Simulation summary

crystal & symmetry & functional & remark & result \\
\hline
Li2Se (110)/cubic CdS (110) stack & - & r2SCAN+rVV10 with HSE06 band edges & - & ΔEv (Li2Se relative to CdS) 0.223 eV; ΔEc (Li2Se relative to CdS) 1.79 eV \\
Er on GaSb(110) & - & r2SCAN with HSE06 band edges & this method failed a lab check: a barrier's change between two contacts on one III–V crystal; this method failed a lab check: a barrier's change between two nitrides or other such compounds on Si or Ge; 4f levels left out & ΦBn 0.309 eV; ΦBp 0.228 eV \\
Im-3m Fe(110) on P63mc AlN(10-10) & - & r2SCAN+rVV10 & - & smallest cross-interface atomic separation 1.96 angstrom; interface dipole 1.11 eV \\
orthorhombic LuTc2SiC & Immm, no. 71 & r2SCAN meta-GGA & - & shear modulus of elasticity 71 GPa; E 189 GPa \\